MgFeF₄, (100)-cut slab, ~10 Å slab cut parallel to {110} of the tetragonal parent structure, with Cl occupying the outermost F sites by GGA-PBEsol → vacuum work function 6.08 eV
Sr₂TiNbO₆ (P4/mmm, no. 123), neutral vacancy on the O sublattice (next to 1 Nb and 1 Ti), 30-atom host supercell by DFT-LDA → mean density of states in a window of roughly ±0.4 eV centred on E_F 0.299 states/eV per atom
HfSnTe₂S₂ (P2/m, no. 10) by PBE+D3(BJ) → mean density of states in a window of roughly ±0.4 eV centred on E_F 0.309 states/eV per atom, mixing enthalpy with respect to P2/m HfSnS₄ and P2/m HfSnTe₄ -16.86 meV per atom
PdTeSe (P3m1, no. 156), Cl replacing Se, substituted fraction x = 1/9 by rVV10 (remark: doubtful: it includes the strain energy of another functional's geometry) → substitution energy -0.56 eV